GGA-PBEsol run on P substituting for Ni at the Σ3 (112)[1-10] symmetric tilt grain boundary in CsCl-type NiAl, one solute atom per 0.80 nm² (remark: not checked against measurements) finished: minimum segregation energy over all sites, relative to a substitutional site in bulk NiAl (negative if bound) = -0.76 eV